Computed values

* monoclinic Cs₉(CN)₂I₇ (C2/m, monoclinic): HSE06 hybrid DFT computed E_g (direct) 5.13 eV
* orthorhombic lithium iron ruthenium oxide (Li₂Fe₂Ru₂O₉) (Pbcn, orthorhombic): HSE06 hybrid DFT computed E_g (direct) 2.23 eV
* alpha-quartz-type FePO4 (P3121): r2SCAN+U computed E_g (direct) 3.00 eV
* NiFeHfO5 (Pc): r2SCAN+U computed E_g (direct) 0.35 eV
* rhombohedral calcium magnesium telluride (CaMgTe₂) (R3̄m, rhombohedral): r2SCANh computed E_g (direct) 3.58 eV, ρ_calc 4.54 g/cm^3, formation energy ΔE_cp relative to the most competing phases 53 meV/atom
* LiAgAl2S4 (Pc): r2SCANh computed E_g (direct) 4.28 eV, computed band gap in the presence of spin-orbit coupling 4.05 eV, ρ_calc 3.00 g/cm^3, formation energy ΔE_cp relative to the most competing phases 0 meV/atom
* SrBeI4 (I41/a): HSE06 hybrid DFT computed E_g (direct) 4.23 eV
* monoclinic AgAsO₃ (C2/c, monoclinic): HSE06 hybrid DFT computed E_g (direct) 2.51 eV, computed band gap in the presence of spin-orbit coupling 2.27 eV